When (Me3Si)2NH on the clean Pd(111) surface (0.95 intact molecules per nm²) is calculated with r2SCAN+rVV10 (remark: this method missed its lab check), the adsorbate binding energy E_b (more negative = stronger binding) is -1.26 eV.

We ran RPBE-D3//r2SCAN+rVV10 on B2H6 on free-standing single-layer h-BN (0.74 intact molecules per nm²) (remark: not checked against measurements) and found that its adsorbate binding energy E_b (more negative = stronger binding) is -0.23 eV.

When Ru(tmm)(CO)3 adsorbed on Ru(10-15) precovered with 11.8 H per nm² (1.69 nm² cell, tmm: trimethylenemethane) is calculated with RPBE//rev-vdW-DF2 (remark: the same calculation in rev-vdW-DF2 missed its lab check on clean surfaces; a ligand is bound by another atom than usual), the adsorption energy ΔE_ads (exothermic negative) is -0.37 eV.

When Cl2 adsorbed on Si0.5Ge0.5(100), with OH on each dimer's Si and H on its Ge, on alternate sides of the row (coverage 0.82 per nm², intact) is calculated with HSE06-D3//r2SCAN+rVV10 (remark: not checked against measurements; one random arrangement of the alloy; at best metastable, as a reacted form is lower in r2SCAN+rVV10), the adsorbate binding energy E_b (more negative = stronger binding) is -0.37 eV.

We ran RPBE//rev-vdW-DF2 on Si3H8 on Si-terminated Mo3Si(110) with 5.9 I atoms per nm² preadsorbed (cell cross-section 1.35 nm^2) (remark: the same calculation in rev-vdW-DF2 missed its lab check on clean surfaces; it may split as it lands) and found that its adsorption energy ΔE_ads (exothermic negative) is 0.22 eV.

We ran rev-vdW-DF2 on the Mo(acac)3 adsorbate on the (110) face of Mo bearing an adlayer of 11.4 silicon atoms per square nanometer (1.75 nm² cell, acac: acetylacetonate) (remark: this method missed its lab check on clean surfaces) and found that its adsorption energy ΔE_ads (exothermic negative) is -1.66 eV.

When H2O2 on the (0001) surface of cobalt is calculated with r2SCAN+rVV10//rev-vdW-DF2 (remark: the same calculation in rev-vdW-DF2 missed its lab check; some starts fell apart, so it may be short-lived), the adsorption energy ΔE_ads (exothermic negative) is -0.68 eV and the formation energy (reference species: H2O(g), H2(g)) is 2.95 eV.

When AlI3 adsorbed on Al-terminated γ-TiAl(110) precovered with 3.7 CH3CH(CH3)O per nm² (1.37 nm² cell) is calculated with rev-vdW-DF2 (remark: this method missed its lab check on clean surfaces; the surface itself rearranges; the layer rearranges into a higher form than its reference, and a lower one may exist; it may split as it lands; the search may have missed a lower arrangement of the layer), the adsorption energy ΔE_ads (exothermic negative) is -0.79 eV.

We ran ωB97M-V//r2SCAN+rVV10 on GeH4 adsorption on Ge(100)-2×1 with a single H on each atom of every dimer (0.78 intact molecules per nm²) (remark: not checked against measurements) and found that its adsorbate binding energy E_b (more negative = stronger binding) is -0.28 eV.

When adsorbed H2 on the hydroxylated (001) surface of monoclinic HfO2, with 7.6 bridging OH groups per nm² (0.95 intact molecules per nm²) is calculated with HSE06-D3//r2SCAN+rVV10 (remark: not checked against measurements), the adsorbate binding energy E_b (more negative = stronger binding) is -0.13 eV.

When IrF6 adsorbed on (110)-oriented IrAl with Al/Ir termination after predeposition of 15.6 Ir atoms/nm² (cell cross-section 1.02 nm^2) is calculated with RPBE//rev-vdW-DF2 (remark: the same calculation in rev-vdW-DF2 missed its lab check on clean surfaces), the adsorption energy ΔE_ads (exothermic negative) is -1.49 eV.

When Al(N(CH3)2)3 adsorbed on Al/Ni-terminated NiAl(110) precovered with 6.1 Cl per nm² (cell cross-section 1.64 nm^2) is calculated with RPBE//rev-vdW-DF2 (remark: the same calculation in rev-vdW-DF2 missed its lab check on clean surfaces; the search may have missed a lower arrangement of the layer), the adsorption energy ΔE_ads (exothermic negative) is 0.35 eV and the weakening of adsorption relative to the clean surface (positive if weaker) is 1.10 eV.